Computed values

crystal & symmetry & case & method & remark & result \\
\hline
TeSe₂ & R-3m & oxygen replacing selenium (OSe), in the growth that favours it most & r2SCAN+rVV10 with HSE06 band edges & - & defect formation energy of the +2 charge state for EF at the valence band edge 1.41 eV; defect formation energy of the 0 charge state for EF at the valence band edge 0.73 eV; defect formation energy of the -1 charge state for EF at the valence band edge 1.59 eV; defect formation energy of the -2 charge state for EF at the valence band edge 2.20 eV \\
CuC₂N₃ & Cmcm & hydrogen interstitial defect (Hᵢ) & r2SCAN+rVV10 with HSE06 band edges & - & number of singly occupied orbitals in the +1 charge state 0.00; number of singly occupied orbitals in the 0 charge state 1; number of singly occupied orbitals in the -1 charge state 0.00 \\
monoclinic HfO₂ & P2₁/c & magnesium replacing hafnium neighboring scandium replacing hafnium (MgHf–ScHf) & DFT-HSE06 & the host may rearrange around Mg_Hf–Sc_Hf(+2); another spin is within 0.1 eV & magnetic moment (q = +2) 1 Bohr magnetons \\
CaMg3SiN4 & I41/a & (001) surface, ending in Ca over N, from the bulk band edges & DFT-r2SCAN & - & IP 3.4 eV \\
La2ZnSnO6 & R-3 & (0001) surface, ending in half a plane of Zn over LaO3, from the bulk band edges & DFT-r2SCAN & - & IP 5.1 eV \\
YSc & Pmma & (101) surface, ending in half a plane of Sc over Sc and, on the other side, ending in half a plane of Sc over Y & DFT-r2SCAN & - & averaged surface energy E_surf 1.22 J/m2; mean tensile surface stress averaged over in-plane directions 0.5 N/m \\
NbPdSi(2 1 0) & Pnma & top layer Si, then Nb & DFT-r2SCAN & - & outward shift δz of outer Si atoms with respect to mid-slab 0.00 angstrom \\
Ca₂MnIr₃(10-11) & R-3m & top layer Ir, then Ca and, on the other side, top layer Ca, then MnIr₂ & DFT-r2SCAN & - & averaged surface energy E_surf 1.55 J/m2; mean tensile surface stress averaged over in-plane directions 1.5 N/m \\